Task: estimate the HSE06 result for a neutral Ni-on-V antisite in V6PtNi in Pm-3 (32-atom cell, from the pure elements) (remark: doubtful: it includes the strain energy of another functional's geometry).
Answer: E_f 0.6 eV

Q: What does LDA give for Rb2Na2MgCd3Bi4 in Fmm2 (remark: doubtful: it includes the strain energy of another functional's geometry)?
A: The ΔH_mix relative to RbNaMg2Bi2 (P4mm) and RbNaCd2Bi2 (P4mm) is -4.134 meV/atom.

Task: estimate the PBEsol result for Ni substituting for Co in CoIr7 in Fm-3m (1-in-4 replacement).
Answer: DOS near EF (about ±0.4 eV) 1.129 states/eV per atom, spin polarization ratio near the Fermi energy 9.55 %, total spin moment per cell 5.959 μB and maximum site-projected spin moment 1.397 μB

Q: What does r2SCAN give for BrCuO2Sr2(11-20) in R-3m (thickness t = 8.0 Å)?
A: The theoretical band gap Eg is 1.9 eV.

Task: estimate the HSE06 result for vanadium substituting for Hf in hafnium silicate in I4_1/amd (12.5% V doping).
Answer: a 6.558 angstrom, unit-cell parameter c 5.930 angstrom, avg. dopant–NN distance (8 neighbors) 2.103 angstrom and volumetric strain based on volume per atom -1.498 %

Q: What does SevenNet-0 (machine-learned potential) give for CoFeNi2(10-10) in P-3m1 (thickness t = 6.4 Å)?
A: The surface formation energy is 1.9 J m⁻².

Q: What does PET-OMAD-S (machine-learned potential) give for a neutral vacancy on the Si sublattice (site 3 of 7) in Ge4Si7Sn3 in Cm (relative to the pure elements, supercell of 42 atoms)?
A: The E_f is 1.1 eV.

Q: What does PBEsol give for Rh3Si in I4/mcm?
A: The C33 is 435.9 GPa, the C44 is 91.17 GPa, the polycrystalline Poisson's ratio ν (Hill average) is 0.331, the speed of sound (longitudinal, polycrystalline) is 6.165 km s⁻¹, the vt (polycrystal) is 3.099 km s⁻¹ and the elastic Debye temperature θD is 438.4 K.